{"compound": "Hf₄AuC₂P", "space_group": "P6̄m2", "method": "PET-OMAD-S (machine-learned potential)", "lowest optical phonon at the zone centre (negative if imaginary) [cm⁻¹]": 60.84}
{"compound": "ZrAuIn", "space_group": "P63mc", "method": "PET-OMAD-S (machine-learned potential)", "lowest optical phonon at the zone centre (negative if imaginary) [cm⁻¹]": 68.19}
{"compound": "ZnSnSbBi", "space_group": "R3m", "method": "MACE-MPA-0 (machine-learned potential)", "lowest optical phonon at the zone centre (negative if imaginary) [cm⁻¹]": 18.30}
{"compound": "Nb₆Mo₅Ru", "space_group": "Immm", "method": "PBEsol", "lowest optical phonon at the zone centre (negative if imaginary) [cm⁻¹]": 138.1}
{"compound": "TiAg₂", "space_group": "P6/mmm", "method": "PBEsol", "lowest optical phonon at the zone centre (negative if imaginary) [cm⁻¹]": 18.24}
{"compound": "CoPtSe₄", "space_group": "P2/m", "method": "rVV10", "lowest optical phonon at the zone centre (negative if imaginary) [cm⁻¹]": 105.8}
{"compound": "Cu₈Sb", "space_group": "I4/mmm", "method": "PET-MAD-S 1.6 (machine-learned potential)", "lowest optical phonon at the zone centre (negative if imaginary) [cm⁻¹]": 94.35}
{"compound": "ScZr2Zn5", "space_group": "I4/mmm", "method": "PBEsol", "lowest optical phonon at the zone centre (negative if imaginary) [cm⁻¹]": 89.08}
{"compound": "PtPdNi2", "space_group": "R3m", "method": "EAM (force field)", "lowest optical phonon at the zone centre (negative if imaginary) [cm⁻¹]": 55.07}
{"compound": "WPd3", "space_group": "Pmmn", "method": "PBEsol", "lowest optical phonon at the zone centre (negative if imaginary) [cm⁻¹]": 106.7}
{"compound": "BaFeSi3", "space_group": "I4mm", "method": "MACE-MPA-0 (machine-learned potential)", "lowest optical phonon at the zone centre (negative if imaginary) [cm⁻¹]": 153.5}
{"compound": "FrCuF3", "space_group": "I4/mcm", "method": "PET-MAD-S 1.6 (machine-learned potential)", "lowest optical phonon at the zone centre (negative if imaginary) [cm⁻¹]": 52.20}
{"compound": "inverse Heusler Fe₂CoAl", "method": "r²SCAN", "remark": "doubtful", "lowest optical phonon at the zone centre (negative if imaginary) [cm⁻¹]": 220.2}
{"compound": "NbCo₃", "space_group": "Pmmn", "method": "MACE-MPA-0 (machine-learned potential)", "lowest optical phonon at the zone centre (negative if imaginary) [cm⁻¹]": 104.5}
{"compound": "Ti₃FeN", "space_group": "Cmcm", "method": "PBEsol", "lowest optical phonon at the zone centre (negative if imaginary) [cm⁻¹]": 146.7}
{"compound": "Cd₂SnSiAs₄", "space_group": "I4̄", "method": "PET-OMat-S (machine-learned potential)", "lowest optical phonon at the zone centre (negative if imaginary) [cm⁻¹]": 41.46}
{"compound": "Cs₅CuAs₂", "space_group": "R3̄m", "method": "PBEsol", "lowest optical phonon at the zone centre (negative if imaginary) [cm⁻¹]": 30.07}
{"compound": "Pd₄AgSn", "space_group": "C2/m", "method": "PBEsol", "lowest optical phonon at the zone centre (negative if imaginary) [cm⁻¹]": 103.1}
{"compound": "BaMgCu2", "space_group": "R-3m", "method": "SevenNet-l3i5 (machine-learned potential)", "lowest optical phonon at the zone centre (negative if imaginary) [cm⁻¹]": 60.76}
{"compound": "Ta3VW2", "space_group": "P4/mmm", "method": "PBEsol", "lowest optical phonon at the zone centre (negative if imaginary) [cm⁻¹]": 66.53}
{"compound": "Au₆Ag₂Zn₃", "space_group": "C2/m", "method": "PET-OMat-S (machine-learned potential)", "lowest optical phonon at the zone centre (negative if imaginary) [cm⁻¹]": 34.11}
{"compound": "BaY2O2", "space_group": "I4/mmm", "method": "LDA", "lowest optical phonon at the zone centre (negative if imaginary) [cm⁻¹]": 37.75}
{"compound": "RhSbO₄", "space_group": "P2₁/c", "method": "PBEsol", "lowest optical phonon at the zone centre (negative if imaginary) [cm⁻¹]": 118.8}
{"compound": "Mg4PdAl", "space_group": "I422", "method": "PBEsol", "lowest optical phonon at the zone centre (negative if imaginary) [cm⁻¹]": 114.8}
{"compound": "Sc₆Zr₂Ag", "space_group": "P6̄2m", "method": "PBEsol", "lowest optical phonon at the zone centre (negative if imaginary) [cm⁻¹]": 72.53}
{"compound": "ordered ReS₀.₅Te₁.₅", "space_group": "P1̄", "method": "PET-OMAD-S+D3(BJ) (machine-learned potential)", "lowest optical phonon at the zone centre (negative if imaginary) [cm⁻¹]": 86.74}
{"compound": "MnCo2Ga3", "space_group": "P4/mmm", "method": "PBEsol", "lowest optical phonon at the zone centre (negative if imaginary) [cm⁻¹]": 116.3}
{"compound": "HfTaNiSi₂", "space_group": "C2/m", "method": "PBEsol", "lowest optical phonon at the zone centre (negative if imaginary) [cm⁻¹]": 91.91}
{"compound": "Mg₂GeSiO₆", "space_group": "P2₁/c", "method": "SevenNet-l3i5+D3(BJ) (machine-learned potential)", "lowest optical phonon at the zone centre (negative if imaginary) [cm⁻¹]": 115.1}
{"compound": "Ca₂MgRh₂", "space_group": "P4/mbm", "method": "PBEsol", "lowest optical phonon at the zone centre (negative if imaginary) [cm⁻¹]": 68.25}
{"compound": "NbVO₅", "space_group": "P2₁/m", "method": "MACE-MPA-0 (machine-learned potential)", "lowest optical phonon at the zone centre (negative if imaginary) [cm⁻¹]": 58.04}
{"compound": "Cu₂BSe₃", "space_group": "Cmc2₁", "method": "PET-OMAD-S (machine-learned potential)", "lowest optical phonon at the zone centre (negative if imaginary) [cm⁻¹]": 62.64}